DFT results

[r2SCAN meta-GGA] ZrCuGe2 (space group P4/nmm): ∂P_a/∂T at constant strain at 300 K = 4.5 MPa/K, compressive thermal stress along b per unit temperature rise in a fixed cell at 300 K = 4.5 MPa/K, c-axis thermal pressure coefficient at 300 K = 3.5 MPa/K
[r2SCAN meta-GGA] La3YO6 (space group R-3): ∂P_a/∂T at constant strain at 300 K = 2.8 MPa/K, compressive thermal stress along b per unit temperature rise in a fixed cell at 300 K = 2.8 MPa/K, c-axis thermal pressure coefficient at 300 K = 2.5 MPa/K
[r2SCAN meta-GGA] YB4 (space group P4/mbm): ∂P_a/∂T at constant strain at 300 K = 2.8 MPa/K, compressive thermal stress along b per unit temperature rise in a fixed cell at 300 K = 2.8 MPa/K, c-axis thermal pressure coefficient at 300 K = 3.1 MPa/K
[r2SCAN meta-GGA] YZnPO (space group R-3m): ∂P_a/∂T at constant strain at 300 K = 3.2 MPa/K, compressive thermal stress along b per unit temperature rise in a fixed cell at 300 K = 3.2 MPa/K, c-axis thermal pressure coefficient at 300 K = 3.4 MPa/K